First-principles data

formula  space group  system  functional  remark  result
NbS$_2$Se$_2$Sn  P$\bar{3}$m1  under biaxial strain of +1.2% in the (0001) plane  optB88-vdW  -  D(E) averaged from about 0.2 eV below to about 0.2 eV above E$_F$ 0.406 states/eV per atom
BaCaBeSb2  Cmc21  -  r2SCAN  -  theoretical density 4.737 g/cm^3; ⟨d$_{NN}$⟩ 2.914 Å; lattice parameter a 4.555 Å; lattice parameter b 17.98 Å; lattice parameter c 7.361 Å; mean distance between the beryllium site and the 4 closest atoms 2.680 Å
CuLiS  P$\bar{6}$m2  -  PBEsol  -  C44 1.72 GPa; ν$_{VRH}$ 0.415
MgAgZn2Se4  I-42m  -  WC  -  enthalpy of formation -0.56 eV/atom
wurtzite magnesium selenide  -  under biaxial strain of +2.4% in the (11$\bar{2}$0) plane  PET-OMat-S (machine-learned potential)  -  E(ε) − E(0) 6.655 meV per atom; avg. in-plane stress (+ = tension) 1.667 GPa
strontium zinc oxide  R$\bar{3}$m  -  r2SCAN  without LO-TO splitting  ω$_{max}$(Γ) 769 1/cm
AlGa$_2$In$_2$P$_5$  I$\bar{4}$m2  lattice fixed to that of In$_2$Ga$_2$AlAs$_5$  PBEsol  without LO-TO splitting  ω$_{max}$(Γ) 383 1/cm
CdHg$_2$Te$_4$Zn  I$\bar{4}$  -  HSE06  -  theoretical direct gap E$_g$,dir 0.817 eV
AgAu  P$\bar{6}$m2  -  r2SCAN  -  theoretical density 11.84 g/cm^3; ⟨d$_{NN}$⟩ 2.799 Å; lattice parameter a 4.196 Å; lattice parameter c 2.805 Å; mean distance between the silver site and the 8 closest atoms 2.801 Å
Ba$_2$HfS$_2$Se$_2$  I4/mmm  under biaxial strain of +1.2% in the (001) plane  PBEsol  without LO-TO splitting  ω$_{max}$(Γ) 333 1/cm
GaAlAsSb  Pmm2  at 4.5 GPa  r2SCAN  -  mean phonon thermal conductivity κ$_{ph}$ at a temperature of 300 K 39.01 W/mK; orientation-averaged phonon thermal conductivity at room temperature for isotopically pure material 39.75 W/mK
Ag$_2$Al  Cmcm  -  r2SCAN  -  D(E) averaged from about 0.2 eV below to about 0.2 eV above E$_F$ 0.268 states/eV per atom; isotropically averaged Drude plasma energy 7.550 eV; direction-averaged resistivity scaling figure of merit (ρ$_{0λ}$) 10.32 10⁻¹⁶ Ω m²